crystal  symmetry  case  functional  result
MnFeGe  P63/mmc  +0.5% biaxial strain in the (0001) plane  PBEsol  out-of-plane strain ε⊥ for the (0001) orientation -0.234 %
Li6Fe2Zn5  I-43m  -  PBE  highest spin magnetic moment among all atomic sites 2.350 μ_B